DFT results

| crystal | symmetry | theory | DOS within ~0.2 eV of E$_F$ [states/eV per atom] |
|---|---|---|---|
| HfZr$_2$N$_3$ | P$\bar{3}$m1 | RPBE | 0.295 |